Q: What does DFT-r2SCAN give for half-Heusler NiMgSb?
A: The phonon cutoff frequency is 267 cm-1, the mean phonon frequency is 177 cm-1, the ΘD from the first moment of the phonon DOS is 340 K, the largest phonon band gap is 61 cm-1, the E_ZPE is 33.0 meV per atom and the constant-volume specific heat capacity at 298 K is 0.342 J/g·K.